Computed values

Compound	Symmetry	System	Method	Remark	Result
Br6K2Se	Fm-3m, #225	-2% axial strain in the [111] direction	PBE	doubtful	effective mass of electrons 0.38 m0
ordered Si0.5Ge0.125Sn0.375	Cm, #8	-	PET-OMat-S (machine-learned potential)	-	bulk modulus K 56 GPa
AlCuNi	Cm, #8	+2.4% axial strain in the [001] direction	PBE	-	D(E) averaged from about 0.2 eV below to about 0.2 eV above EF 0.506 states/eV per atom; E_strain 1.714 meV per atom; tension-positive uniaxial stress 1.693 GPa
SnSiO4	P21/c	-	r2SCAN	-	lattice constant a 4.780 angstrom; cell parameter along the b axis 4.736 angstrom; lattice parameter c 4.831 angstrom; mass per unit volume 6.436 g cm⁻³; mean nearest-neighbour (NN) spacing 1.812 angstrom; β (conventional cell) 96.00 deg
MoNbO5	Amm2, #38	-	PBE	doubtful	maximum local spin moment 0.477 Bohr magnetons
LuO8Ta2Y	P2, #3	-	MACE-MPA-0 (machine-learned potential)	-	cell volume per atom 12.6 Å³/atom
CdHgTe2	P3m1	-	PET-OMAD-S (machine-learned potential)	without LO-TO splitting	top zone-centre optical mode 143 cm^-1
BIn5N4P2	P3m1, #156	(0001) biaxial strain, ε = +1%	SevenNet-0+D3(BJ) (machine-learned potential)	-	E_strain 1.275 meV per atom; avg. in-plane stress (+ = tension) 1.237 GPa
BiSe	P63/mmc, #194	lattice parameters set to InSe values	revPBE	doubtful	D(E) averaged from about 0.2 eV below to about 0.2 eV above EF 0.524 states/eV per atom; Fermi velocity averaged over the Fermi surface 7.058 10⁵ m/s
HfWO5	Pmn21	-0.5% uniaxial strain along [100]	RPBE	-	effective mass of electrons 0.81 m0
perovskite BaS3Zr	-	(010) biaxial strain, ε = +1.5%	PBEsol	-	mh* (harmonic average over directions) 0.358 m0; E_strain 4.803 meV per atom; avg. in-plane stress (+ = tension) 2.134 GPa
ordered GaTe0.5Se0.5	P-6m2, #187	+1% axial strain in the [11-20] direction	PBE+D3(BJ)	-	lattice parameter c 16.23 angstrom; mass per unit volume 5.246 g cm⁻³; mean nearest-neighbour (NN) spacing 2.512 angstrom; shortest Se–X distance (X in the first shell) 2.523 angstrom; longest center-to-vertex distance in the Se coordination polyhedron 2.533 angstrom; average transverse strain -0.216 %